First-principles data

Crystal; Symmetry; Theory; Remark; Energy of mixing from TiWPt2Si4 and TiWCo2Si4 in the P2/m structure [meV/atom]
TiWCoPtSi4; Cm, No. 8; PBEsol; doubtful: the cell and its end members may not have kept one structure; 17.33